Computed values

With r2SCAN meta-GGA, we obtain for the (110) surface of Al₁₆Pd₇Ti₆ [#225] a surface energy σ of 1.64 J/m^2.